First-principles data

Formula	Space group	Case	Method	Remark	Result
polar orthorhombic (Pca21) Hf0.5Zr0.5O2 with Ba on 3.12% of the cation sites and compensating vacancies on 1.56% of the O sites	-	clamped to the polar phase's (001) plane at +3% biaxial strain, in its own lowest orientation, one quasi-random Zr16Hf15BaO63 cell	r2SCAN	not checked against measurements	shortest edge of the pseudocubic cell 4.999 Å; middle edge of the pseudocubic cell 5.206 Å; longest edge of the pseudocubic cell 5.447 Å
hydroxylated monoclinic ZrO2(-111), with 4.5 bridging OH per nm²	-	reaction O-Zr(NMe2)3* + O → O-Zr(NMe2)2(NMeCH2)* + OH (hydrogen abstraction by a radical; following O-H* + Zr(NMe2)4 → O-Zr(NMe2)3* + HNMe2; the grafted Zr is bonded to two O of the surface), 1.33 nm² cell	RPBE//r²SCAN+rVV10	not checked against measurements	reaction energy (from the separated reactants to the separated products) -0.89 eV
wet-etch step in which H2SO4 in water breaks the Si-O bond of the SiO2 cluster model Si(OSiH3)2F-OSiH3	-	associative reaction path, 1 M etchant as a preformed complex, 3 added explicit waters	PBE0-D3(BJ)/SMD//B3LYP-D4	this method missed its lab check; the change with temperature is unreliable	log10 of the Eyring rate per bond in s⁻¹ (80 °C, 1 mol/L of preassociated etchant) -0.2; log10 of the Eyring rate per bond in s⁻¹ (160 °C, 1 mol/L of preassociated etchant) 0.3
Nb2N	P-31m	O trapped at a vacancy of N, the lowest of the inequivalent N sites, O next to 6 Nb	r2SCAN	-	Bader charge of O -1.40 e; Bader volume of O 8.8 Å³
HfC	Fm-3m	Ga migration by the vacancy mechanism, on C's site, paired with a vacancy of C	optB86b-vdW on r²SCAN geometries	not checked against measurements	solute-vacancy binding energy (positive if they attract) 0.06 eV
amorphous 1:3:6 indium-gallium-zinc oxide	-	O atom (neighbours Ga at 1.85 Å (which has 4 O), Zn at 2.01 Å (3 O), Zn at 2.07 Å (5 O), Ga at 2.13 Å (5 O); 2.76 Å from the defect) at an O vacancy (charge 0; the missing O was bonded to 1 Ga and 3 Zn; nearest metals Zn at 1.7 Å, Zn at 1.7 Å, Zn at 1.9 Å, Ga at 2.1 Å and Ga at 3.3 Å), smeared by 1 eV, energy axis anchored to the peak position measured for ZnO	r²SCAN with a full core hole	not checked against measurements; a learned potential made the glass	peak cross-section of the O K-edge absorption (1st of 3 peaks) 1.01 Mb; peak cross-section of the O K-edge absorption (2nd of 3 peaks) 0.92 Mb; peak cross-section of the O K-edge absorption (3rd of 3 peaks) 0.37 Mb
amorphous 10:1:1 indium-gallium-zinc oxide	-	O atom (bonded to 3 In and 1 Zn at 2.12 to 2.18 Å), melt-quench model no. 7, without defects	LAK on r²SCAN geometries	such values missed their lab check; a learned potential made the glass	quadrupole coupling C_Q of ¹⁷O 2.31 MHz
unfunctionalized MgO(100)	-	ordered monolayer of C6H6O (R-OH → RO* + H*, R = phenyl, H* on a surface anion), grafting density 3.79 molecules/nm², 2 per simulation cell	BEEF-vdW on rev-vdW-DF2 geometries	not checked against measurements; protons moved, so the layer isn't quite the equation's product	reaction energy per molecule (from the uncoated surface and the gas, negative if favourable) -0.81 eV
gaseous TaCl3(OiPr)2	-	name: trichlorodiisopropoxotantalum	G0W0@ωB97X-D3(BJ)//ωB97X-D3(BJ)	not checked against measurements	binding energy of occupied level 1 (counted from the highest, with levels of like energy grouped) 10.5 eV; binding energy of occupied level 2 (counted from the highest, with levels of like energy grouped) 10.9 eV; binding energy of occupied level 3 (counted from the highest, with levels of like energy grouped) 11.0 eV; binding energy of occupied level 4 (counted from the highest, with levels of like energy grouped) 11.1 eV; binding energy of occupied level 5 (counted from the highest, with levels of like energy grouped) 11.3 eV; binding energy of occupied level 6 (counted from the highest, with levels of like energy grouped) 11.8 eV
5-atom Zn cluster on TiN(111) capped by 1 ML O occupying the N sites of the following layer	-	unreacted with the surface	RPBE	the same calculation in r2SCAN+rVV10 missed its lab check; a larger cell may hold a lower, longer shape; an idealized termination	energy of the heaped or upright form less the flat-lying form 0.84 eV
orthorhombic diantimony triselenide	-	scandium substitutional on antimony (Sc_Sb), Wyckoff position 4c, coordinated by 5 Se at an average distance of 2.84 Å	HSE06	-	distance from the Sc atom to its nearest neighbour, Se (charge +2) 2.66 Å; displacement of the Sc atom from the lattice site (charge +2) 0.77 Å; distance from the Sc atom to its nearest neighbour, Se (charge 0) 2.53 Å; displacement of the Sc atom from the lattice site (charge 0) 0.28 Å
tetragonal C1 N1 Ti2	No. 141	platinum substitutional on titanium (Pt_Ti), alloy with ordered site occupancies	r2SCAN	-	Bader charge of Pt 0.68 e; magnetic moment of Pt 0 μB; relaxation volume 2.7 Å³; shortest Pt-C distance 2.10 Å; shortest Pt-N distance 2.15 Å
gas-phase dissociative electron attachment e⁻ + TiPh(OMe)3 → TiPh(OMe)2⁻ + OCH3	-	-	ωB97M-V//ωB97X-D3(BJ)	not checked against measurements	thermochemical threshold energy at 0 K 3.57 eV
aluminium nitride (AlN)	-	boron-zirconium pair (B_Al–Zr_Al), charge 0, spin 1/2, about C1 symmetry, nucleus: Al with 4 N at 1.87 to 1.91 Å, 3.03 Å from the atom with the most spin	DD-PBE0 on HSE06 geometries	-	quadrupole coupling eQVzz/h of ²⁷Al -3.03 MHz; net spin on the atom (in its Voronoi cell) 0.013 electrons
reaction Ni(tmeda)Cl2* → Ni(tmeda)Cl* + Cl* on Al/Ni-terminated NiAl(110) precovered with 6.1 Cl per nm²	-	1.64 nm² cell, tmeda: tetramethylethylenediamine	r²SCAN+rVV10//rev-vdW-DF2	the same calculation in rev-vdW-DF2 missed its lab check on clean surfaces' barriers; the barrier may be too high, as the path starts above the reactants' lowest state; the layer rearranges into a higher form than its reference, and a lower one may exist; the search may have missed a lower arrangement of the layer; any barrier to entering the layer is left out; no saddle was found on the path; may be bound too weakly, as this method favours another spin	energy of the proposed path's top relative to the gas-phase reactant -0.97 eV
Ru(0001), with a quarter layer of O in hcp hollows (2×2)	-	Cl atom (bonded to W, and to 2 Ru of the surface) of intact adsorbed WCl5, coverage 0.99 per nm²	RPBE ΔSCF on r²SCAN+rVV10 geometries	its lab check passed, but had no case like this	core-level Cl 2p3/2 binding energy (from the Fermi level, calibrated to one measured line) 199.02 eV
clean Al(111) surface	-	band of the antisymmetric Ru-Al stretch of Al bonded to eight Al and Ru (mixed with the motion of the slab's own bonds; one mode per cell) at the reacting site after the step RuCp2 → Ru(C5H5)* + C5H5*, computational cell 1.1 nm² in area	r²SCAN+rVV10	the product may have lower forms; less sure, as it couples to atoms that were held	share of the named motion in the band 57 %
Bi interface diffusion at the Cu(111) ∥ Ru(0001) CSL interface	-	heterointerface cell of 13:12 surface cells at 16.1°, Ru lattice strained to fit by -2.7% and -2.7%	r2SCAN	this method missed its lab check; an idealized interface	migration barrier of the pair of substitutional Bi and a vacancy on Cu sites (along [-101]) 1.22 eV; migration barrier of the pair of substitutional Bi and a vacancy on Cu sites (along [1-21]) 1.22 eV
wet-etch step in which HCl in water breaks the Al-N bond of the AlN cluster model Al(OH)2(H2O)-NHAl(OH)2(H2O)	-	3 additional explicit water molecules, 1 M preassociated etchant, direct pathway without adduct formation	LC-ωPBE-D3(BJ)/SMD//B3LYP-D4	this method missed its lab check; the change with temperature is unreliable; the metal has fewer neighbors than in many solids, so may react far more easily than its film; the metal may hold too few waters; ωB97M-V's barriers on metals are below measured ones; forms with a further bridge, which can be much lower, were left out	log10 of the Eyring rate per bond in s⁻¹ (80 °C, 1 mol/L of preassociated etchant) 3.7
reactant complex of the gas-phase ligand exchange Nb(N(CH3)2)5 + AlH(CH3)2 → NbH(N(CH3)2)4 + Al(N(CH3)2)(CH3)2	-	2S+1 = 1	ωB97M-V//ωB97X-D3(BJ)	not checked against measurements	enthalpy at 298 K relative to the separated reactants -87.9 kJ/mol
O vacancy with added H and Cl near the interface of SiO2 on Si(001) (model 2)	-	at a depth of 0.8 Å in the Si from interface 1	HISS	one site in one model; one charge is only metastable; the same calculation in HSE06 missed its lab check	transition level above valence band of Si (+2/0) -0.23 eV; transition level above valence band of Si (+1/0) -0.78 eV
reaction Si2H6* → 2 SiH3* on Ni/Si-terminated NiSi(111) precovered with 1.9 acac per nm²	-	1.54 nm² cell, acac: acetylacetonate	RPBE//rev-vdW-DF2	the path may rise further; only an estimate, as no saddle converged	reverse activation barrier from the separately adsorbed products 1.80 eV; energy of the transition state relative to the gas-phase reactant 1.16 eV
4H-carborundum	-	scandium substitutional on silicon adjacent to a vanadium substitutional on silicon, 4H polytype, charge +1, spin 1/2, on the quasi-cubic site of Si and the quasi-cubic site of Si, about C1 symmetry, nucleus: V with 4 C at 1.83 to 1.93 Å, part of the defect, 5.13 Å from the atom with the most spin	HSE06	-	net spin on the atom (in its Voronoi cell) -0.005 electrons; net d spin on the atom (in its PAW sphere) -0.005 electrons
amorphous In-Ga-Zn oxide (In:Ga:Zn = 1:2:1)	-	O atom (neighbours Zn at 1.94 Å (which has 4 O), Ga at 1.98 Å (5 O), Zn at 2.08 Å (4 O), Ga at 2.15 Å (5 O); 2.52 Å from the defect) at an O vacancy (charge +2; the missing O was bonded to 1 In and 2 Zn; nearest metals Zn at 2.0 Å, In at 2.0 Å, Zn at 2.1 Å, Ga at 3.5 Å and In at 3.7 Å), 1 eV broadening, energy scale calibrated to ZnO's measured peak	r²SCAN with a full core hole	not checked against measurements; a learned potential made the glass; includes a lasting rearrangement of the glass	peak cross-section of the O K-edge absorption (1st of 2 peaks) 1.43 Mb; peak cross-section of the O K-edge absorption (2nd of 2 peaks) 0.68 Mb
a 2-atom Sb cluster on β-Si3N4(10-10) with 4.5 NH2 and 4.5 NH per nm²	-	lowest form found, unreacted with the surface	HSE06+D3(BJ)//r²SCAN+rVV10	the same calculation in r2SCAN+rVV10 missed its lab check; may include a change of the surface itself	binding energy per atom against isolated adatoms (positive if bound) 1.35 eV; energy to detach one atom as an isolated adatom 2.71 eV; binding energy per atom against free atoms (positive if bound) 1.95 eV
ZnTe	F-43m	N on Te's site next to a vacancy of Te, charge +1, Cs symmetry, local vibrational mode: the 5th highest of 6 found about its light atoms, mostly of atoms other than the defect's N, in a phonon gap	r2SCAN	its lab check passed, but had no case like this; the structure may be metastable in r2SCAN; further local modes may be missing	isotope shift of the harmonic wavenumber (¹⁵N in place of ¹⁴N at the defect's N) -0.1 cm-1
a free-standing (112) film of 8 cation layers cut from tetragonal (P42/nmc) Hf0.5Zr0.5O2	-	indexed on a 3.6 × 3.6 × 5.2 Å cell, Hf and Zr in alternate planes, with 3 HCl taken up on each face per 37 Å² cell	r²SCAN+rVV10	not checked against measurements; it may have no barrier to the lower form; sensitive to the arrangement of H; only metastable; the k-mesh can miss a band edge	electron affinity (from the bulk band edge, face with the higher vacuum level) 4.21 eV; electron affinity (from the bulk band edge, face with the lower vacuum level) 4.06 eV
Ge(110), with one H on each top Ge atom	-	etch step (*Ge)(*GeH)2Ge• + CCl4(g) → (*Ge)(*GeH)2GeCl + CCl3(g) (the dangling bond taking Cl from CCl4), 1.36 nm² cell	RPBE//r²SCAN+rVV10	r2SCAN+rVV10 missed its lab check on barriers; semilocal DFT tends to lower or remove radicals' barriers	activation barrier (from the adsorbed state) 0.05 eV; transition-state energy (relative to the separated reactants) 0.23 eV; reverse barrier (from the adsorbed products) 0.78 eV; overall barrier (largest rise from any state to a later one, desorption included) 0.23 eV
diffusion of the W self-interstitial along the coincidence interface of tetragonal WSi2(110) with Ti-terminated TiN(111)	-	coincidence-site match of 4:9 surface cells, θ = 0.2°, TiN strain 1.2%, 0.4%	RPBE	the same calculation in r2SCAN missed its lab check; an idealized interface; may depend on the cell's width; the defect's lowest form includes an antisite, and might come apart; a path might leave an antisite behind	migration barrier (along [-111]) 2.80 eV; migration barrier (in the plane, perpendicular to [-111]) 2.80 eV; migration barrier in the easiest direction minus the bulk's 1.25 eV; migration barrier in the easiest direction minus the bulk's, plus the segregation energy -2.37 eV
gas-phase dissociation Cu(nacnac)(NCMe) → Cu(NCMe) + nacnac	-	NCMe: acetonitrile, nacnac: N,N'-dimethyl-2,4-pentanediiminato	B2GP-PLYP-D3(BJ)//ωB97X-D3(BJ)	not checked against measurements; spin-contaminated	bond dissociation energy at 0 K 4.49 eV
tetragonal P4mm PbZr0.5Ti0.5O3(001) ferroelectric capacitor with Au(001) electrodes under short-circuit boundary conditions	-	16 cation planes thick, ending in (Zr,Ti)O2 below and PbO above, ordered alloy, fcc Au strained to fit the film, abrupt single-domain model, polarized toward the top interface	PBEsol on r²SCAN+rVV10 geometries	not checked against measurements; sensitive to the k-mesh	out-of-plane electric field in the film (negative if it opposes the polarization) -3.1 MV/cm
α-cristobalite SiO2(101) with 4.9 single silanols per nm²	-	band of the symmetric C-H stretch of CH3 bonded to C (one mode per cell) at the reacting site before the step O-Ru(EtCp)* + N2H4 → O-Ru(NHNH2)* + EtCpH (earlier: Ru(EtCp)(dmpd) binds at O-H and loses dmpd as Hdmpd; dmpd = 2,4-dimethylpentadienyl), 1.6 nm² cell	PBEsol	not checked against measurements; another conformer than in r2SCAN+rVV10; rough, from few k-points	infrared intensity (per cell, summed over both in-plane directions) 19 km/mol